| Crystal | Theory | Remark | Adsorption energy relative to the free atom (negative = bound) [eV] |
|---|---|---|---|
| a single Hf adatom on Mo(110) | RPBE | the same calculation in r2SCAN+rVV10 missed its lab check on metal adatoms | -5.541 |
| isolated Cu adatom on Cu(100) biaxially stretched by 1.5% | RPBE | the same calculation in r2SCAN+rVV10 missed its lab check on metal adatoms | -2.528 |
| a single W adatom on Ir(111) | RPBE | the same calculation in r2SCAN+rVV10 missed its lab check on metal adatoms | -6.130 |
| single W adatom on one pseudomorphic layer of Al grown on Ru(0001) | r2SCAN+rVV10 | this method missed its lab check on metal adatoms; functionals disagree on its spin; the added element's arrangement is assumed | -3.768 |